* gas-phase dissociation Ru(NMe2)2⁺ → Ru(NMe2) + NMe2⁺ (rearranged): ωB97M-V//ωB97X-D3(BJ) (remark: not checked against measurements) dissociation energy at 0 K 2.14 eV
* gas-phase dissociation Hf(OMe)3(OSiMe3)⁻ → Hf(OMe)3⁻ + OSiMe3: ωB97M-V//ωB97X-D3(BJ) (remark: not checked against measurements; the ion is at best metastable) dissociation energy at 0 K 5.02 eV
* ScCl2(NiPr2)⁺(g) → ScCl(NiPr2)⁺(g, rearranged) + Cl(g): ωB97M-V//ωB97X-D3(BJ) (remark: not checked against measurements) dissociation energy at 0 K 3.25 eV
* gas-phase dissociation Ti(NMe2)2(OH)2⁺ → Ti(NMe2)(OH)2 + NMe2⁺ (rearranged): ωB97M-V//ωB97X-D3(BJ) (remark: not checked against measurements) dissociation energy at 0 K 1.65 eV
* gas-phase dissociation Sc(OH)(OiPr)2⁺ → Sc(OiPr)2⁺ + OH: ωB97M-V//ωB97X-D3(BJ) (remark: not checked against measurements) dissociation energy at 0 K 2.19 eV
* gas-phase dissociation YCl3(NMe3)⁺ (in loosely held pieces) → YCl2(NMe3) + Cl⁺: ωB97M-V//ωB97X-D3(BJ) (remark: not checked against measurements) dissociation energy at 0 K 9.83 eV
* gas-phase dissociation SbMe2(OSiMe3)⁺ → SbMe2 + OSiMe3⁺ (rearranged): ωB97M-V//ωB97X-D3(BJ) (remark: not checked against measurements) dissociation energy at 0 K 1.64 eV
* gas-phase dissociation Mg(OH)(acac)⁻ → Mg(OH)⁻ + acac, acac: acetylacetonato: ωB97M-V//ωB97X-D3(BJ) (remark: not checked against measurements) dissociation energy at 0 K 4.26 eV